formula & method & remark & shortest B–Rh bond length between adsorbate and surface [Å] & shortest H–Rh bond length between adsorbate and surface [Å] & shortest Cl–Rh bond length between adsorbate and surface [Å] & B–H bond length in the adsorbate [Å] & B–Cl bond length in the adsorbate [Å] \\
\hline
BHCl* on Rh(211) & rev-vdW-DF2 & some starts fell apart, so it may be short-lived & 2.09 & 1.68 & 2.56 & 1.42 & 1.90 \\